First-principles data

| compound | space group | case | functional | result |
|---|---|---|---|---|
| Bi2La4SnTe | I-4m2, #119 | Sn-119 Moessbauer spectrometry | r2SCAN+rVV10 | Sn isomer shift δ (vs. CaSnO3 or SnO2) 2.01 mm/s; electric quadrupole splitting at the tin nucleus 0.27 mm/s; electric field gradient (EFG) Vzz at tin nuclei -3.26 ×10²¹ V/m²; Sn quadrupolar asymmetry parameter ηQ 0.00 |
| LaMg4Ni2 | P4_2/mnm, #136 | - | DFT (r2SCAN) | 5d orbital population per La atom (occupied states) 2.9; EF-referenced center of mass of the occupied La 5d partial DOS -1.98 eV; 4f orbital population per La atom (occupied states) 0.2; EF-referenced center of mass of the occupied La 4f partial DOS -1.40 eV; 3d orbital population per Ni atom (occupied states) 9.0; EF-referenced center of mass of the occupied Ni 3d partial DOS -1.71 eV |
| B2Ca2CoO6 | C2/m, #12 | - | r2SCAN+U | effective mass of holes at 2° to the a-axis 6.5 m_e; hole effective mass along the b axis 9.4 m_e; hole effective mass at 2° from the normal to the ab plane 29 m_e |
| YZn | Pnma | - | DFT (r2SCAN) | 4d orbital population per Y atom (occupied states) 2.4; EF-referenced center of mass of the occupied Y 4d partial DOS -1.48 eV; 3d orbital population per Zn atom (occupied states) 9.9; EF-referenced center of mass of the occupied Zn 3d partial DOS -7.24 eV |
| AcTeCl | Pnma | - | r2SCAN+rVV10 | average Bader charge of Ac 2.05 e; average Bader charge of Te -1.23 e; average Bader charge of Cl -0.82 e |
| LaPdRuSi2 | I-4m2, #119 | - | DFT (r2SCAN) | ratio of absorption cross-section to particle volume for a small sphere suspended in water at wavelengths of 400 to 700 nm 18 μm²/μm³; ratio of absorption cross-section to particle volume for a small sphere suspended in water at wavelengths of 700 to 1350 nm 6.6 μm²/μm³ |
| BeCrDy3S7 | P6_3, #173 | - | DFT (r2SCAN) | V/N 19.8 A^3/atom |
| CaS4Y3 | I4/mmm, #139 | - | DFT (r2SCAN) | V/N 21.4 A^3/atom |
| Bi3Pt3Sr | P6_3/m, #176 | - | r2SCAN+rVV10 | DOS at the Fermi level 0.71 per eV per atom |
| C8H14Cl5InN6O3 | P-1, #2 | - | r2SCAN+rVV10 | ΔEf -0.59 eV per atom |
| In2Mg5Ti | Amm2, #38 | - | DFT (r2SCAN) | magnetization M 0.00 μ_B/atom |
| C7H5O2I | P2_1, #4 | - | r2SCAN+rVV10 | effective mass of holes at an angle of 22° to [10−1] 1.2 m_e; hole effective mass mh* at 37° from the (100) normal 6.1 m_e; hole effective mass along the b axis 14 m_e |